Computed values

Cu1 Na2 P1 [Cmcm]
functional: r2SCAN meta-GGA
ε$_{∞}$ (r2SCAN): 8.89

Cd1 Mg2 O3 [I4/mmm]
functional: r2SCAN meta-GGA
ε$_{∞}$ (r2SCAN): 3.77

K2 O11 Sb4 [C2/m]
functional: r2SCAN meta-GGA
ε$_{∞}$ (r2SCAN): 3.05

Sr3Ga2O6 [I4/mmm]
functional: r2SCAN meta-GGA
ε$_{∞}$ (r2SCAN): 3.79